DFT results

beta-Ga2O3 (#12), Li_Ga-Hf_Ga complex, charge 0, spin 1/2, on the Ga site with 6 O at a mean 2.00 Å and the Ga site with 6 O at a mean 2.00 Å, about C1 symmetry, nucleus: Ga with 6 O at 1.93 to 2.06 Å, 2.06 Å from the atom with the most spin by HSE06 (remark: the isotropic part lacks core polarization) → Fermi contact term for ⁶⁹Ga -44.4 MHz, ⁶⁹Ga anisotropic hyperfine parameter b (A∥ = a + 2b) -0.45 MHz
wurtzite GaN (P63mc), Al on Ga's site next to Mn on Ga's site, charge 0, spin 2, about Cs symmetry, nucleus: Ga with 4 N at 1.95 Å, 3.18 Å from the atom with the most spin, mean of 2 alike by DD-PBE0 on HSE06 geometries (remark: the isotropic part lacks core polarization) → Fermi contact term for ⁶⁹Ga 15.6 MHz, ⁶⁹Ga anisotropic hyperfine parameter b (A∥ = a + 2b) 0.87 MHz